Computed values

Formula, System, Functional, Remark, Result
"Mg-Ti co-doped h-BN-like GaN (8.33% Mg, 8.33% Ti of cation sites), constrained to be planar", "clamped to the wurtzite phase's (0001) plane at +2% biaxial strain, one quasi-random Ga40Mg4Ti4N48 cell", r²SCAN+rVV10, -, mean Bader net atomic charge on gallium 1.70 e; mean Bader net atomic charge on magnesium 1.70 e; mean Bader net atomic charge on titanium 2.06 e; mean Bader net atomic charge on nitrogen -1.73 e
rock salt GaN with Mg on 25% of the cation sites and Ge on 25% of the cation sites, "stress-free, one quasi-random Ga24Mg12Ge12N48 cell", r²SCAN+rVV10, -, mean Bader net atomic charge on gallium 1.74 e; mean Bader net atomic charge on germanium 2.11 e; mean Bader net atomic charge on magnesium 1.72 e; mean Bader net atomic charge on nitrogen -1.82 e
zinc blende GaN with Be on 16.7% of the cation sites and Hf on 16.7% of the cation sites, "stress-free, one quasi-random Ga32Be8Hf8N48 cell", r²SCAN+rVV10, -, mean Bader net atomic charge on gallium 1.62 e; mean Bader net atomic charge on hafnium 2.31 e; mean Bader net atomic charge on beryllium 1.73 e; mean Bader net atomic charge on nitrogen -1.76 e
"Ga+P co-substituted Hf₀.₅Zr₀.₅O₂ with the tetragonal P42/nmc structure (cation-site fractions: 9.38% Ga, 9.38% P)", "stress-free, one quasi-random Hf13Zr13Ga3P3O64 cell", r²SCAN+rVV10, "the tetragonal cell is distorted, and is tetragonal only on average", mean Bader net atomic charge on gallium 2.02 e; mean Bader net atomic charge on hafnium 2.73 e; mean Bader net atomic charge on zirconium 2.69 e; mean Bader net atomic charge on phosphorus 3.88 e; mean Bader net atomic charge on oxygen -1.38 e